First-principles data

Ir2Si3 (P-4c2) / MACE-MPA-0 (machine-learned potential) / formation energy: -0.45 eV per atom
Li$_{2}$PdSr (Cmcm, No. 63) / SOGGA / formation energy: -0.23 eV per atom
Ga$_{2}$MgTi (P4/mmm, No. 123) / hybrid DFT (HSE06) / formation energy: -0.34 eV per atom
CClN (I4mm, No. 107) / PET-MAD-S 1.6+D3(BJ) (machine-learned potential) / formation energy: 0.29 eV per atom
CoCrFe$_{2}$ (I$\bar{4}$m2, No. 119) / BEEF-vdW (remark: doubtful) / formation energy: 0.08 eV per atom
In4AlP2Sb3 (Imm2) / DFT (PBEsol) / formation energy: -0.10 eV per atom
RbNaPo (P4/nmm) / hybrid DFT (HSE06) / formation energy: -1.01 eV per atom
AgAuFrKTe$_{2}$ (P3m1, No. 156) / DFT (PBEsol) / formation energy: -0.60 eV per atom
ordered Ba$_{0.5}$Sr$_{0.5}$Te (P4/mmm, No. 123) / DFT (r2SCAN) / formation energy: -2.06 eV per atom
Co$_{2}$Mo$_{3}$NiSi$_{3}$ (P3m1, No. 156) / RPA@r2SCAN / formation energy: 0.13 eV per atom
BeGeP$_{4}$SnZn (Aem2, No. 39) / PET-MAD-S 1.6 (machine-learned potential) / formation energy: -0.25 eV per atom
Cs$_{2}$Sb$_{2}$Se$_{3}$Te (P1, No. 1) / PET-OMat-S+D3(BJ) (machine-learned potential) / formation energy: -0.63 eV per atom
Cl$_{2}$CrF$_{4}$La (I4/mmm, No. 139), ferromagnetic / hybrid DFT (HSE06) (remark: doubtful: it includes the strain energy of another functional's geometry) / formation energy: -3.09 eV per atom
laitakarite (Bi$_{4}$Se$_{3}$) (R$\bar{3}$m, No. 166) / hybrid DFT (HSE06) (remark: doubtful: it includes the strain energy of another functional's geometry) / formation energy: -0.27 eV per atom
AgLaSe$_{3}$Sr (C2/m, No. 12) / DFT (PBEsol) / formation energy: -1.52 eV per atom
CaWF6 (Fm-3m) / LAK (remark: doubtful: it includes the strain energy of another functional's geometry) / formation energy: -3.12 eV per atom
AgIn$_{2}$Ni$_{2}$ (P3m1, No. 156) / r2SCAN-L / formation energy: -0.06 eV per atom
Br$_{4}$CaK$_{2}$ (I4/mmm, No. 139) / DFT (PBEsol) / formation energy: -1.96 eV per atom
Cu$_{2}$Ga$_{2}$S$_{5}$Zn (Cm, No. 8) / SG4 (remark: doubtful: it includes the strain energy of another functional's geometry) / formation energy: -0.58 eV per atom
Cd$_{4}$Se$_{7}$TeZn$_{4}$ (P3m1, No. 156) / PET-OMat-S (machine-learned potential) / formation energy: -0.61 eV per atom
PrRbS$_{2}$ (R$\bar{3}$m, No. 166) / mBEEF (remark: doubtful: it includes the strain energy of another functional's geometry) / formation energy: -2.07 eV per atom
Nb$_{3}$Pt$_{8}$Zr (Immm, No. 71) / DFT (r2SCAN) / formation energy: -0.84 eV per atom
Mn3HgS4 (Pmm2) / DFT (PBEsol) (remark: not the ground state) / formation energy: -0.33 eV per atom
ordered Cd$_{0.5}$Hg$_{0.5}$Se (I$\bar{4}$2d, No. 122) / DFT (PBEsol) / formation energy: -0.38 eV per atom